Computed values

r2SCAN predicts that NiGaSn [F-43m] has a shear modulus of 45 GPa and a Young's modulus of 118 GPa.
r2SCAN gives Sr₂La₈Si₅CO₂₆ [P1] a volume of 13.8 Å³ per atom.
HSE06 gives Y2Se3 [Ia-3] a computed least direct gap of 2.66 eV, a density of 4.75 g/cm³ and an energy above competing phases of 16 meV/atom. In the lab, Y2Se3 (Fddd) shows a density of 5.13 g/cm³.
r2SCAN gives moganite-type aluminum orthophosphate a density of 2.62 g/cm³, an energy above competing phases of -78 meV/atom and a cohesive energy of 5.91 eV/atom. In the lab, AlPO4 (trigonal, P3121) shows a density of 2.56 g/cm³ (single crystal, 298 K).
r2SCAN gives CaZrGeO₅ [P1̄] a bulk modulus of 111 GPa.
r2SCAN with independent particles and HSE06's gap, at long wavelengths gives Ag₂ZnSiTe₄ [I4̄] (gap: HSE06, wavelength: 589, thickness: 500) a long-wave refractive index by independent particles of 2.94 and a long-wave birefringence by independent particles of 0.022.
r2SCANh predicts that Al2CTe [I-42d] has a formation energy of -0.28 eV per atom.
HSE06 gives Ga₄SnSb₂Te [I4̄] a computed band gap of 0.70 eV.
r2SCAN predicts that tetragonal samarium orthovanadate [I4₁/amd] has a formation energy of -3.28 eV per atom.
r2SCAN+rVV10 gives GeAs₄Te₈ [F4̄3m] a density of 5.68 g/cm³, an energy above competing phases of 42 meV/atom and a cohesive energy of 2.77 eV/atom.
HSE06 gives Cd2TeSe [P-4m2] a computed least direct gap of 1.31 eV, a computed band gap with spin-orbit coupling of 1.07 eV, a density of 5.59 g/cm³ and an energy above competing phases of 16 meV/atom.
r2SCAN+rVV10 predicts that Sc₂GeTe₄ [R3̄m] has a formation energy of -0.97 eV per atom.
r2SCAN predicts that Ac₃Rh₂ [R3̄c] has a shear modulus of 19 GPa and a Young's modulus of 50 GPa.
r2SCAN predicts that Ag2BeSnS4 [I-4] (elements: metals) has an energy of the cheapest swap of two unlike atoms of 1.09 eV.
r2SCAN+DMFT at 600 K with J = 1 eV and a fixed double counting, paramagnetic gives Fe₂₁Al₂B₆ [Fm3̄m] (j: 1.0, double counting: fixed, kelvin: 600) a paramagnet's gap by DMFT of 0.0 eV, a paramagnet's largest lasting local moment along one axis by DMFT of 2.38 μB and a largest instantaneous local moment along one axis by DMFT of 2.68 μB.
r2SCAN predicts that LuSiB [P-6m2] has a net magnetic moment of 0.00 μB per atom.